Calculated properties

We ran HSE on CaK2I4 (C2/m) (on the lattice of CaTl2I4) (remark: doubtful) and found that its conduction-band effective mass is 0.64 m₀. We ran GGA-PBEsol on AuLaTe2 (Pnnm, no. 58) and found that its calculated bandgap energy is 1.11 eV. When C26H18Se2 (P-1, no. 2) is calculated with MGGAC (remark: doubtful), the orientationally averaged effective hole mass (harmonic average) is 4.019 m₀. Measurements on unstrained NbC (NaCl type, Fm-3m) find a density of 7.785 g/cm³ (theoretical density). When niobium carbide (NbC) (P-6m2, no. 187) (-1.6% uniaxial strain along [0001]) is calculated with r²SCAN, the cell length a is 3.070 Å, the cell length c is 2.817 Å, the mass density is 7.580 g/cm^3, the average nearest-neighbor distance is 2.264 Å, the min. C–1NN distance is 2.264 Å and the distance from carbon to the furthest atom in its first coordination sphere is 2.264 Å. When AlGa2P2As (Pmm2, no. 25) is calculated with r²SCAN, the cell length a is 3.909 Å, the b is 3.910 Å, the cell length c is 16.58 Å, the mass density is 3.976 g/cm^3 and the average nearest-neighbor distance is 2.384 Å. We ran HSE on GaInK2Te4 (C2, no. 5) and found that its mass density is 4.117 g/cm^3, its average nearest-neighbor distance is 2.876 Å, its cell length a is 10.38 Å, its b is 30.82 Å, its cell length c is 7.806 Å and its angle β between the conventional lattice vectors a and c is 131.5 degrees. We ran optB86b-vdW on Au9MnHf2 (P4/mmm, no. 123) and found that its magnetic moment is 0.38 μB/atom. We ran LAK on Ag2CoSc3 (P4/mmm, no. 123) and found that its density of states N(E) averaged over approximately EF ± 0.2 eV is 0.557 states/eV per atom, its spin polarization near EF is 15.08 % and its maximum atom-resolved spin moment is 1.448 Bohr magnetons. We ran r²SCAN on In2Sc4BN7 (I4mm, no. 107) and found that its density of states N(E) averaged over approximately EF ± 0.4 eV is 0.231 states/eV per atom. In the lab, TaS2 (R-3m) shows a = 3.34, c = 35.94 Å (delta). In the lab, TaS2 (hexagonal, P63/mmc) shows a density of 6.86 g/cm³. We ran rVV10 on tantalum disulfide (TaS2) (R-3m, no. 166) and found that its cell length a is 3.404 Å, its cell length c is 36.08 Å, its mass density is 6.743 g/cm^3 and its average nearest-neighbor distance is 2.498 Å. When Ba2GeTe3 (P-3m1, no. 164) is calculated with PET-OMat-S (machine-learned potential), the GH is 18.13 GPa, the Hill-averaged Young's modulus is 45.87 GPa, the elastic constant C11 is 53.87 GPa, the elastic constant C12 is 15.65 GPa, the elastic constant C13 is 25.78 GPa and the elastic constant C33 is 51.85 GPa. We ran optB88-vdW on AgAl2S4 (P-42m) (+1.5% biaxial strain in the (001) plane, other dimensions held) and found that its density of states N(E) averaged over approximately EF ± 0.2 eV is 0.641 states/eV per atom, its strain energy per atom is 3.597 meV per atom and its average in-plane stress (tensile positive) is 1.578 GPa. We ran HSE on SrCaCu2Al6 (Amm2) and found that its ΔEf is -0.29 eV per atom. When Al3Sb2As (Cmcm, no. 63) (+2.4% uniaxial strain along [001]) is calculated with vdW-DF-cx, the calculated bandgap energy is 0.00 eV. When SnCaBr4 (C2/m, no. 12) is calculated with rev-vdW-DF2, the orientationally averaged effective hole mass (harmonic average) is 0.713 m₀, the GH is 8.23 GPa, the Hill-averaged Young's modulus is 21.06 GPa and the Hill-averaged Poisson ratio is 0.279. We ran HSE12s on Co3Ga2SnGe (C2/c) (spins ferromagnetic) and found that its magnetic moment is 0.71 μB/atom. We ran r²SCAN on Ca2MgNi4Al3 (P-4m2) (+0.8% uniaxial strain along [001]) (remark: doubtful) and found that its density of states N(E) averaged over approximately EF ± 0.2 eV is 0.566 states/eV per atom. We ran SevenNet-l3i5 (machine-learned potential) on AlScBa3O6 (Cmmm, no. 65) and found that its volume per atom is 16.2 Å³/atom. We ran DFT-LDA on CuLi7 (Pmmm, no. 47) (remark: doubtful: it includes the strain energy of another functional's geometry) and found that its energy relative to the Cmmm phase is 7.53 meV per atom. When C11H7N (P21, no. 4) is calculated with rVV10, the orientationally averaged effective hole mass (harmonic average) is 2.710 m₀. We ran HSE06+D3 on antimony oxybromide (SbOBr) (P4/nmm, no. 129) and found that its strong-absorption onset (α = 10 μm⁻¹) is 3.861 eV, its 589 nm reflectivity is 19.60 %, its refractive index at 589 nm is 2.589, its extinction coefficient at 589 nm is 0.000, its refractive index at 193 nm is 2.296 and its extinction coefficient at 193 nm is 2.315. We ran PET-MAD-S 1.6 (machine-learned potential) on Pb3CdSe2Te2 (R3m, no. 160) and found that its GH is 16.35 GPa, its Hill-averaged Young's modulus is 43.58 GPa, its elastic constant C11 is 63.38 GPa, its elastic constant C12 is 36.14 GPa, its elastic constant C13 is 33.63 GPa and its elastic constant C33 is 58.30 GPa. We ran revPBE0 on Au2SrGeO4 (I222, no. 23) (-3% uniaxial strain along [010], other dimensions held) and found that its calculated minimum vertical band gap is 2.777 eV. When InScY2N4 (Cmmm, no. 65) is calculated with RPA@r2SCAN, the ΔEf is -1.40 eV per atom.